Computed values

Crystal & Space group & Theory & Bulk modulus [GPa] \\
\hline
Y6AsTe5 & C2/m & r2SCAN+rVV10 & 66 \\